Computed values

When ZrLiKF<sub>6</sub> in P312, #149 is calculated with DFT-PBEsol, the elastic constant C33 is 32.08 GPa, the elastic constant C44 is 12.82 GPa, the Poisson's ratio (Hill average) is 0.295, the longitudinal speed of sound in a polycrystal is 3.807 km/s, the transverse speed of sound in a polycrystal is 2.054 km/s and the elastic Debye temperature is 270.6 K.
When Ga<sub>2</sub>AgZr in P4/mmm, #123 is calculated with DFT-r2SCAN, the density of states within about 0.2 eV of the Fermi level is 0.327 states/eV per atom, the mean Fermi velocity is 6.777 10⁵ m/s, the Drude plasma energy (mean over directions) is 5.131 eV, the Drude plasma energy (in the basal plane) is 4.688 eV, the Drude plasma energy (along c) is 5.919 eV and the resistivity times mean free path, ρλ (mean over directions) is 14.70 10⁻¹⁶ Ω m².
We ran DFT-r2SCAN on GaYMgGe<sub>2</sub> in P3m1, #156 (remark: doubtful) and found that its Drude plasma energy (along c) is 1.545 eV.
We ran MACE-MPA-0 (machine-learned potential) on Ba2BiNbO6 in C2/m and found that its volume is 16.4 Å³/atom.